First-principles data

At the PBEsol level, Zn3InGaSe6 [R3m, #160] (remark: doubtful: the cells may differ in a second way, such as a distortion that only some of them made, so their differences needn't come from the stated change) shows a formation energy of -0.55 eV/atom.
According to PBEsol, In3N2As [P63mc, #186] has a formation energy of 0.12 eV/atom.
At the HSEsol level, Sn4PbGeSi2 [Cm] (+3% biaxial strain in the (001) plane) shows a calculated band gap of 0.00 eV.
According to r²SCAN+rVV10, Fe2Co3Ge [P-3m1, #164] (uniaxial strain ε = -3% along [0001]) has a volume of 11.3 Å³/atom.